Simulation summary

SC16 GaAs (Pa-3), Bi substituting for As, 1 in 16 by revTPSS -> calculated gap between the highest occupied and lowest unoccupied levels 0.037 eV